Compound	Symmetry	Method	Mean distance from Pt to its 9 nearest neighbours [Å]
Sn2PtCo3U4	#38	PBEsol	2.869